With r²SCAN+U, we obtain for the magnesium iron fluoride MgFeF6 (space group P-1, #2) a shear modulus of 30.0 GPa, a Young's modulus of 66.7 GPa, a Poisson ratio of 0.11, a density of 3.36 g/cm³, a hydrostatic bulk modulus of 24.4 GPa and a universal anisotropy index of 4.4.
With r²SCAN, we obtain for ordered CaIr2Ge0.5Si1.5 (space group P-4m2, #115) a shear modulus of 51.4 GPa, a Young's modulus of 139 GPa, a Poisson ratio of 0.36, a density of 9.83 g/cm³, a hydrostatic bulk modulus of 163 GPa and a universal anisotropy index of 0.26.
Calculations on Ca8PdSn2 (space group C2/m) with r²SCAN yield a shear modulus of 17.8 GPa, a Young's modulus of 44.5 GPa, a Poisson ratio of 0.25, a density of 3.20 g/cm³, a hydrostatic bulk modulus of 28.5 GPa and a universal anisotropy index of 1.3.
With r²SCAN, we obtain for intermetallic CaZnGa (space group C2/m, #12) a shear modulus of 40.6 GPa, a Young's modulus of 97.8 GPa, a Poisson ratio of 0.20, a density of 4.68 g/cm³, a hydrostatic bulk modulus of 54.5 GPa and a universal anisotropy index of 0.27.